1. La2CoTcO6 [P21/c]: r2SCAN+U largest atomic moment 2.59 μB, magnetisation 0.00 T, lead of parallel spins over the best other order -25 meV per magnetic atom
2. ReHfBN [Cmcm, orthorhombic]: GGA-PBE formation energy -0.9 eV per atom
3. TlOBr [R3̄m, rhombohedral], orbitals: Br O Tl: r2SCAN+rVV10 share of Tl p at the top of a free layer's filled states 0.0 %, share of Br s at the bottom of a free layer's empty states 2 %, share of Br p at the bottom of a free layer's empty states 46 %, share of O s at the bottom of a free layer's empty states 6 %, share of O p at the bottom of a free layer's empty states 5 %, share of Tl s at the bottom of a free layer's empty states 40 %
4. calcium orthotellurate (Ca₃TeO₆) [R3̄, rhombohedral]: HSE theoretical least direct gap 5.26 eV
5. Zr₂Pr₃Sb₃ [P4/mmm, tetragonal]: r2SCAN+rVV10 (remark: 4f moments left out) magnetic moment 0.0 μB per atom
6. NaKB₂S₄ [C2, monoclinic]: r2SCAN+rVV10 volume 20 Å³ per atom
7. Au₆MgSb [Fm3̄m, cubic]: r2SCAN+rVV10 shear modulus 11.7 GPa, Young's modulus 34 GPa
8. VNaRb₂O₄ [P2₁/m, monoclinic]: HSE theoretical least direct gap 5.75 eV
9. ScUS3 [Cmcm]: GGA-PBE largest atomic moment 2.24 μB, magnetisation 0.00 T, size of the spin polarisation at Fermi level 0.0 %, lead of parallel spins over the best other order -29 meV per magnetic atom
10. MgPb₂BaLiF₉ [Cm, monoclinic]: HSE theoretical band gap 6.2 eV
11. Co₂Na₃O₅ [C2/m, monoclinic]: r2SCAN+U density 4.56 g/cm³, energy above competing phases 43 meV/atom
12. Mg(BH4)2 [P-3m1]: vdW-DF-cx formation energy -0.1 eV per atom
13. PbAuLa [P6₃mc, hexagonal]: r²SCAN formation energy -0.8 eV per atom
14. Fe₅Cu₃O₁₂ [Im3̄, cubic]: r2SCAN+U formation energy -1.2 eV per atom
15. P4S3Br2 [P21/m]: r2SCAN+D4 volume 28 Å³ per atom
16. PdBaCl₆ [R3̄m, rhombohedral]: HSE theoretical band gap 1.7 eV